Computed values

At the LDA level, GaAsO3 (space group R3m) shows an E_form of -1.71 eV per atom. At the SevenNet-0 (machine-learned potential) level, tetragonal BaPt₂Cu₂ (space group No. 139) shows an E_form of -0.34 eV per atom. According to rMS-RPBEl, TaW2Mo5 (space group I4/mmm) has an E_form of -0.07 eV per atom. According to PBEsol, triclinic BaCaGe₄Se₁₀ (space group No. 1) has an E_form of -0.63 eV per atom. At the PBEsol level, Ba2NF (space group R-3m) shows an E_form of -1.81 eV per atom. At the r2SCAN level, orthorhombic Hf₆ZnAg₅ (space group No. 35) shows an E_form of -0.11 eV per atom. At the PET-OMat-S (machine-learned potential) level, tetragonal CuHf₂Bi₃ (space group No. 115) shows an E_form of -0.01 eV per atom. According to r²SCAN+rVV10, orthorhombic HgInNO (space group No. 26) (remark: doubtful: it includes the strain energy of another functional's geometry) has an E_form of -0.25 eV per atom.